Computed values

LAK on r2SCAN geometries run on a-InGaZnO4 (cooling rate 270 K/ps), O atom (bonded to 2 In and 1 Ga; 3.01 Å from the defect) at interstitial H (charge +1; as a hydroxyl; nearest metals Zn at 2.6 Å, Ga at 2.7 Å, In at 2.7 Å, Zn at 2.7 Å and Zn at 2.8 Å) (remark: such values missed their lab check; a learned potential made the glass) finished: NQCC C_Q for ¹⁷O = 5.21 MHz
LAK on r2SCAN geometries run on amorphous InZnO_x (In/Zn = 1/1), O atom (of a hydroxyl; neighbours Zn at 2.11 Å (which has 5 O), In at 2.19 Å (6 O), In at 2.40 Å (6 O); H at 0.972 Å; 0.97 Å from the defect) at interstitial H (charge -1; as a hydroxyl; nearest metals Zn at 2.2 Å, Zn at 2.4 Å, In at 2.6 Å, In at 2.6 Å and In at 2.7 Å) (remark: such values missed their lab check; a learned potential made the glass; metals trap two of the electrons, and in HSE06 such forms are almost never as stable as charge +1; includes a lasting rearrangement of the glass) finished: NQCC C_Q for ¹⁷O = -6.07 MHz, electric field gradient asymmetry parameter = 0.30
r2SCAN meta-GGA run on amorphous In-Ga oxide (In:Ga = 3:1), O atom (bonded to 3 In and 1 Ga at 2.07 to 2.26 Å), defect-free, quenched sample 2 (remark: such values missed their lab check; a learned potential made the glass) finished: NQCC C_Q for ¹⁷O = -2.30 MHz, electric field gradient asymmetry parameter = 0.26
HSE06 on r2SCAN geometries run on Ga2O3 in the amorphous state, O atom (bonded to 3 Ga at 1.87 to 1.93 Å) (the lower in coupling of 2 such), quenched sample no. 4, free of defects (remark: such values missed their lab check; a learned potential made the glass) finished: NQCC C_Q for ¹⁷O = 3.92 MHz
r2SCAN with semicore states run on amorphous indium gallium zinc oxide with an atomic ratio of In:Ga:Zn = 2:2:1, O atom (bonded to 2 In and 2 Ga at 1.90 to 2.28 Å), quenched sample no. 6, free of defects (remark: such values missed their lab check; a learned potential made the glass) finished: NQCC C_Q for ¹⁷O = 2.78 MHz
r2SCAN meta-GGA run on amorphous In-Ga-Zn oxide (In:Ga:Zn = 1:1:4), O atom (bonded to 2 In and 2 Zn; 3.24 Å from the defect) at interstitial H (charge +1; as a hydroxyl; nearest metals Zn at 2.4 Å, Ga at 2.5 Å, Zn at 2.7 Å, Zn at 2.7 Å and Zn at 2.7 Å) (remark: such values missed their lab check; a learned potential made the glass; includes a lasting rearrangement of the glass) finished: NQCC C_Q for ¹⁷O = -2.28 MHz, electric field gradient asymmetry parameter = 0.24
HSE06 on r2SCAN geometries run on amorphous indium gallium zinc oxide with an atomic ratio of In:Ga:Zn = 4:2:3, O atom (bonded to 2 In and 2 Zn at 1.95 to 2.24 Å), quenched sample no. 2, free of defects (remark: such values missed their lab check; a learned potential made the glass) finished: NQCC C_Q for ¹⁷O = 1.36 MHz
HSE06 on r2SCAN geometries run on amorphous indium gallium zinc oxide with an atomic ratio of In:Ga:Zn = 2:1:3, O atom (bonded to 1 Ga and 2 Zn; to 1 In, 1 Ga and 1 Zn without the defect; 3.02 Å from the defect) at interstitial H (charge -1; as a hydroxyl; nearest metals Zn at 2.4 Å, Ga at 2.5 Å, In at 2.7 Å, In at 2.7 Å and In at 2.7 Å) (remark: such values missed their lab check; a learned potential made the glass; metals trap two of the electrons, and in HSE06 such forms are almost never as stable as charge +1; includes a lasting rearrangement of the glass) finished: NQCC C_Q for ¹⁷O = -1.70 MHz